With DD-PBE0 on HSE06 geometries, we obtain for substitutional Mn on the Ga site in GaN (gallium nitride) (charge +2, spin 1, about C3v symmetry, nucleus: Ga with 4 N at 1.93 to 2.04 Å, 3.21 Å from the atom with the most spin, mean of 3 alike) an e²qQ/h for ⁶⁹Ga of 29.1 MHz and a local spin population from Voronoi analysis of 0.008 electrons.